Compound	Case	Method	Remark	Shortest In-Ru distance from the solute [Å]	Shortest In-Ta distance from the solute [Å]	Bader charge of the In solute [e]	Voronoi volume of the In solute [Å³]
In at the coincidence interface of Ru(0001) with bcc Ta(110)	most stable site, one solute atom per 0.76 nm², matched at 6:5 surface cells, rotated by 19.5°, Ta strained by 0.2% and -1.8%	r2SCAN meta-GGA	an idealized interface, with no sites tried inside the Ta	2.70	2.81	0.28	15.5